When KNdS₂ (R3̄m) is calculated with HSE06, the largest spin moment on one atom is 2.977 μB.

We ran PBEsol+SOC on the (110) surface of Ba2Cd (I4/mmm) (11.9 Å film) and found that its surface energy is 0.42 J/m2.

We ran PBEsol on In substituting for Mg (site 1 of 3) in MgTe (R3m) (1 in 21) (remark: doubtful: the moment doesn't fit the electron count, so bands are partly filled on this k-mesh) and found that its calculated widest gap near the Fermi level is 1.593 eV and its calculated gap between filled and empty levels is 0.000 eV. Experimentally, undoped MgTe (phase not stated) has a band gap of 3.49 eV.

We ran MACE-MPA-0 (machine-learned potential) on the Co_Al defect in B8 aluminum arsenide (1/18 substitution) and found that its substitution energy is 0.84 eV.

When the Nb_V defect (6-fold site) in V₇Ni₆ (R3̄m) (1/28 substitution) is calculated with PBEsol, the density of states within about 0.4 eV of the Fermi level is 1.226 states/eV per atom.

We ran HSE06 on the As_Se defect (next to 2 Pb and 4 Sn) in PbSnSe₂ (P1̄) (1/12 substitution) and found that its calculated gap between filled and empty levels is 0.000 eV.

We ran r²SCAN+D3(BJ) on the Cl_S defect (site 3 of 7) in Hf₂Zr₂S₇Te (Pm) (1/14 substitution) and found that its substitution energy is -0.05 eV.

When Sc₂GaSn₃ (I4₁/amd) is calculated with HISS, the density of states within about 0.4 eV of the Fermi level is 0.365 states/eV per atom.

When the La_Sr defect in SrCuBi (P4/nmm) (1/8 substitution) is calculated with r2SCAN, the density of states within about 0.4 eV of the Fermi level is 0.187 states/eV per atom.

We ran HSE06 on the (112̄0) InGa₃BP₅ surface (R3m) (slab thickness = 7.6 Å) and found that its ionization energy is 5.71 eV.

When a neutral Sn-on-Al antisite (4-fold site) in BaAl2Sn2 (P4/nmm) (30-atom cell) is calculated with r2SCAN, the mean outward shift of the defect site's first shell of neighbours is 0.145 Å and the largest shift of a host atom is 0.157 Å.

When the (010) surface of Ti5CrN6 (C2/m) (13.3 Å film) is calculated with BLYP (remark: not the ground state), the net moment is 0.17 μB/atom.